The (0001) surface of hcp Ni [P63/mmc] (4.0 Å film) was studied in WC, where its N(E) within ~0.2 eV of E_F equals 1.777 states/eV per atom, its electron spin polarization in an energy window around E_F equals -79.69 % and its largest local spin magnetic moment μ_spin equals 0.697 μ_B. Within DFT-PBEsol, the (010) surface of Ta2O5 [Cmmm] (19.5 Å film) is found to have an ionization potential of 5.64 eV. Within rSCAN, AlB2P3 [P3m1] is found to have a computed width of the largest electronic gap close to E_F of 0.507 eV and a computed energy gap between occupied and unoccupied states of 0.507 eV. Within rSCAN, Nb4Zr8CN11 [P-3m1] is found to have a N(E) within ~0.4 eV of E_F of 0.343 states/eV per atom. The (11-20) surface of ZrMoN2 [P-6m2] (4.5 Å film) was studied in DFT-PBE (remark: doubtful: it includes the strain energy of another functional's geometry), where its specific surface energy equals 1.61 J m-2. The (010) face of MnVP2 (manganese vanadium phosphide) [Pmn2_1] (10.6 Å thick) was studied in DFT-PBEsol (remark: doubtful), where its mean nearest-neighbor separation equals 2.298 Å, its film thickness (nucleus to nucleus) equals 9.532 Å and its smallest interatomic separation equals 2.280 Å. Within DFT-PBE, the (101) surface of SrFe2As2 [I4/mmm] (7.5 Å film) is found to have a mean nearest-neighbor separation of 2.504 Å, a film thickness (nucleus to nucleus) of 6.403 Å and a smallest interatomic separation of 2.315 Å. CSi3 [C2/m] was studied in DFT-PBEsol, where its N(E) within ~0.4 eV of E_F equals 0.138 states/eV per atom. Hg3Sb2S2Cl8 [C2/m] was studied in r2SCAN+D3(BJ), where its E_form equals -0.85 eV per atom. Within DFT-PBEsol, a neutral Zr vacancy (site 2 of 2) in HfZr3O8 [Amm2] (24-atom cell) is found to have a mean outward relaxation of the nearest neighbours around the defect of 0.274 Å and a largest displacement of a host atom of 0.345 Å. The (001) face of titanium (Ti) [Fm-3m] (8.1 Å thick) was studied in PET-MAD-S 1.6 (machine-learned potential), where its specific surface energy equals 1.72 J m-2. In the lab, Ti (P63/mmc) shows a mean surface energy of 1.7 J/m². Within DFT-PBEsol, a neutral B interstitial defect in palladium ditelluride (PdTe2) [P-3m1] (supercell of 27 atoms, under tellurium-rich conditions) is found to have a ΔE_f of 2.20 eV.